2H-MoSe<sub>2</sub> (P63/mmc) substitutionally doped with hafnium to 6.7×10²⁰ cm⁻³ (4.17% of the molybdenum sites) (layered bulk, periodic dopants (q = 0), undoped r2SCAN+rVV10 cell, w/o SOC) was studied in LAK on r2SCAN+rVV10 geometries (remark: not checked against measurements; its carriers are neither clearly free nor bound), where its height of the conduction valley at 0.25 of the K-to-H distance above the conduction band minimum in the pristine host equals 0.172 eV, its change on doping in the energy of the conduction valley at 0.25 of the way from K to H relative to the band edge equals 0.010 eV, its E<sub>VBM</sub> − E<sub>v</sub>(K) in the undoped host equals 0.315 eV and its change upon doping in how far the K valence valley lies below the VBM equals -0.082 eV.
2H-WS2 (P63/mmc) with Ge on 2.08% of the S sites (7.7×10²⁰ cm⁻³) (bulk layered crystal, periodic array of neutral dopants, at the undoped r2SCAN+rVV10 lattice, site symmetry 3m, no spin-orbit coupling) was studied in TASK on r2SCAN+rVV10 geometries (remark: not checked against measurements; another form is close in energy, and other methods may prefer it), where its height of the conduction valley at 0.25 of the K-to-H distance above the conduction band minimum in the pristine host equals 0.023 eV and its change on doping in the energy of the conduction valley at 0.25 of the way from K to H relative to the band edge equals 0.033 eV.